First-principles data

TiSnO3 [P21/m], (111) surface, ending in Sn (out of SnO) over O, O, O (out of SnO) and Ti, from the bulk band edges
functional: HSE06
electron affinity χ: 2.49 eV

GdCu2O4 [C2/c], (111) surface, ending in O over O and GdO, from the bulk band edges
functional: HSE06
electron affinity χ: 4.35 eV

Ba2Ti3O8 [C2/m], (110) surface, ending in O over O and BaTi, from the bulk band edges
functional: HSE06
electron affinity χ: 1.44 eV

C₁₂H₁₂CdN₁₂(0 0 1) surface [No. 2], terminated by N over C (out of CH) and C, from the bulk band edges
functional: r2SCAN+rVV10
electron affinity χ: 2.83 eV

RbCON₄H(0 0 1) surface [No. 2], terminated by O over C, from the bulk band edges
functional: HSE06
electron affinity χ: 0.91 eV

BiInO4 [P2/c], (010) surface, ending in 2 O over In, from the bulk band edges
functional: r2SCAN
electron affinity χ: 7.48 eV

In₆S₇(1 0 1) surface [No. 11], terminated by half a layer of In over S, from the bulk band edges
functional: HSE06
electron affinity χ: 4.40 eV

Fe(IO₃)₃(10-10) surface [No. 173], terminated by O over O, I and O, from the bulk band edges
functional: HSE06
electron affinity χ: 5.47 eV